[r²SCAN+rVV10 shifted to the HSE06 gap] KLaSiS4 (space group P21/m): 589 nm index of refraction with vibration direction nearly normal to (001) = 2.22, refractive index at 589 nm for light polarized along b = 2.26, n (λ = 589 nm, E at 7° to a) = 2.30
[r²SCAN+U shifted to the HSE06 gap] Cs2 Mn1 Na1 O4 (space group No. 11): refractive index at 589 nm for light polarized along b = 1.84, n (λ = 589 nm, E at 10° to a) = 1.85, refractive index n for 589 nm light polarised at 13° to the c axis = 1.88
[r²SCAN+rVV10 shifted to the HSE06 gap] ordered CdSe₀.₂S₀.₈ (space group No. 160): refractive index at 589 nm (E ⊥ c) = 2.54, refractive index n_c at 589 nm = 2.62
[r²SCAN shifted to the HSE06 gap + SOC] defect chalcopyrite HgIn₂Te₄: refractive index at 589 nm (E ⊥ c) = 3.94, refractive index n_c at 589 nm = 4.03
[r²SCAN shifted to the HSE06 gap] As2 In2 O7 Sr1 (space group No. 155): refractive index at 589 nm (E ⊥ c) = 1.83, refractive index n_c at 589 nm = 1.75
[r²SCAN shifted to the HSE06 gap] Cu1 Er2 K1 Se4 (space group No. 63): refractive index at 589 nm for light polarized along a = 2.71, refractive index at 589 nm for light polarized along b = 2.62, refractive index n_c at 589 nm = 2.75
[r²SCAN+U shifted to the HSE06 gap] As2 Cr1 Cs1 O7 (space group No. 14): n (λ = 589 nm, E at 28° to a) = 1.77, refractive index at 589 nm for light polarized along b = 1.78, refractive index n for 589 nm light polarised at 44° to the c axis = 1.80
[r²SCAN shifted to the HSE06 gap] In1 La1 S3 (space group No. 62): refractive index at 589 nm for light polarized along a = 3.06, refractive index at 589 nm for light polarized along b = 3.05, refractive index n_c at 589 nm = 3.01
[r²SCAN shifted to the HSE06 gap] F6 Sn1 Ti1 (space group No. 12): refractive index n for 589 nm light polarised at 14° to the c axis = 1.70, refractive index at 589 nm for light polarized along b = 1.71, n (λ = 589 nm, E at 48° to a) = 1.72
[r²SCAN shifted to the HSE06 gap] Mo1 O6 Sr3 (space group No. 148): refractive index at 589 nm (E ⊥ c) = 2.10, refractive index n_c at 589 nm = 2.07
[r²SCAN shifted to the HSE06 gap] La1 O6 Os1 Sr2 (space group No. 14): n (λ = 589 nm, E at 14° to a) = 2.20, refractive index at 589 nm for light polarized along b = 2.22, refractive index n for 589 nm light polarised at 20° to the c axis = 2.26
[r²SCAN shifted to the HSE06 gap] Ca1 Hf1 In2 O6 (space group No. 146): refractive index at 589 nm (E ⊥ c) = 2.01, refractive index n_c at 589 nm = 1.97
[r²SCAN+rVV10 shifted to the HSE06 gap] C₂H₅N₃S₂ (space group No. 4): n (λ = 589 nm, E at 34° to a) = 1.74, refractive index n for 589 nm light polarised at 16° to the c axis = 2.11, refractive index at 589 nm for light polarized along b = 2.29
[r²SCAN+rVV10 shifted to the HSE06 gap] C₃H₃O₃F₄ (space group No. 15): refractive index at 589 nm for light polarized almost perpendicular to the bc plane = 1.47, refractive index n for 589 nm light polarised at 8° to the c axis = 1.48, refractive index at 589 nm for light polarized along b = 1.49
[r²SCAN+U shifted to the HSE06 gap] Ag3NiF6 (space group P21/c): n (λ = 589 nm, E at 49° to a) = 1.84, refractive index n for 589 nm light polarised at 19° to the c axis = 1.62, refractive index at 589 nm for light polarized along b = 2.47
[r²SCAN+rVV10 shifted to the HSE06 gap] Bi2 Cs2 Li1 Y1 (space group No. 72): refractive index at 589 nm for light polarized along a = 3.42, refractive index at 589 nm for light polarized along b = 3.19, refractive index n_c at 589 nm = 3.59
[r²SCAN+rVV10 shifted to the HSE06 gap] Br1 H2 La1 (space group No. 166): refractive index at 589 nm (E ⊥ c) = 2.31, refractive index n_c at 589 nm = 2.19
[r²SCAN+rVV10 shifted to the HSE06 gap] ordered Sr₃Sb₀.₅P₁.₅ (space group No. 11): refractive index at 589 nm for light polarized along b = 3.07, refractive index n for 589 nm light polarised at 25° to the c axis = 3.36, n (λ = 589 nm, E at 42° to a) = 3.65
[r²SCAN+U shifted to the HSE06 gap] Mn₅(SO₃)₂(SO₄)(OH)₄·2H₂O (space group No. 11): refractive index n for 589 nm light polarised at 34° to the c axis = 1.68, n (λ = 589 nm, E at 45° to a) = 1.69, refractive index at 589 nm for light polarized along b = 1.70
[r²SCAN+rVV10 shifted to the HSE06 gap] Rb3Cd2Cl4F3 (space group Imm2): refractive index at 589 nm for light polarized along a = 1.61, refractive index at 589 nm for light polarized along b = 1.65, refractive index n_c at 589 nm = 1.67
[r²SCAN+rVV10 shifted to the HSE06 gap] Cl4 K2 Zn1 (space group No. 33): refractive index at 589 nm for light polarized along a = 1.66, refractive index at 589 nm for light polarized along b = 1.64, refractive index n_c at 589 nm = 1.64
[r²SCAN shifted to the HSE06 gap] Os3Al2Si3 (space group P-1): refractive index n for 589 nm light polarised at 39° to the c axis = 4.45, refractive index at 589 nm for light polarized at 29° to b = 4.44, n (λ = 589 nm, E at 25° to a) = 4.84
[r²SCAN+rVV10 shifted to the HSE06 gap] C₇H₄O₂ClF (space group No. 2): n (λ = 589 nm, E at 28° to a) = 1.51, refractive index n for 589 nm light polarised at 38° to the c axis = 1.95, refractive index at 589 nm for light polarized at 14° to b = 2.06
[r²SCAN+rVV10 shifted to the HSE06 gap] As1 F12 Li1 Xe3 (space group No. 4): refractive index n for 589 nm light polarised at 47° to the c axis = 1.57, refractive index at 589 nm for light polarized along b = 1.60, n (λ = 589 nm, E at 43° to a) = 1.65
[r²SCAN+rVV10 shifted to the HSE06 gap] Bi3O2S3 (space group I4/mmm): refractive index at 589 nm (E ⊥ c) = 4.46, refractive index n_c at 589 nm = 3.35
[r²SCAN shifted to the HSE06 gap] Mg2PdF8 (space group C2/m): refractive index n for 589 nm light polarised normal to (001) = 1.62, refractive index at 589 nm for light polarized along b = 1.68, refractive index at 589 nm for light polarized along a = 1.70
[r²SCAN+rVV10 shifted to the HSE06 gap] Li1 Rb1 Se3 Ti1 (space group No. 15): n (λ = 589 nm, E at 40° to a) = 2.34, refractive index at 589 nm for light polarized along b = 2.95, refractive index n for 589 nm light polarised at 30° to the c axis = 3.54
[r²SCAN+rVV10 shifted to the HSE06 gap] AgIn5S8 (space group P-42m): refractive index at 589 nm (E ⊥ c) = 2.58, refractive index n_c at 589 nm = 2.75
[r²SCAN+rVV10 shifted to the HSE06 gap] C₁₃H₁₇N₃O₄ (space group No. 2): refractive index n for 589 nm light polarised at 40° to the c axis = 1.65, n (λ = 589 nm, E at 33° to a) = 1.71, refractive index at 589 nm for light polarized at 27° to b = 1.78
[r²SCAN shifted to the HSE06 gap] YOF (space group P21/c): refractive index at 589 nm normal to the bc plane = 1.70, refractive index n_c at 589 nm = 1.76, refractive index at 589 nm for light polarized along b = 1.77; vs experiment: YOF (orthorhombic): refractive index = 1.76 (at 589 nm)
[r²SCAN+rVV10 shifted to the HSE06 gap] CdZn3Se4 (space group P-4m2): refractive index at 589 nm (E ⊥ c) = 2.75, refractive index n_c at 589 nm = 2.72
[r²SCAN+U shifted to the HSE06 gap] Ba2 O6 W1 Zr1 (space group No. 139): refractive index at 589 nm (E ⊥ c) = 2.55, refractive index n_c at 589 nm = 2.71